LuGe2 (lutetium germanide) (Cmcm)
functional: r²SCAN+rVV10
atomic volume: 19.6 Å³ per atom

LiRh3H8 (lithium rhodium hydride) (Pm-3m)
functional: PBEsol
atomic volume: 6.6 Å³ per atom

CaYHg2 (Fm-3m)
functional: r2SCAN
atomic volume: 25.6 Å³ per atom

Mg2Ho3Si2P2 (R-3m)
functional: r2SCAN
atomic volume: 22.3 Å³ per atom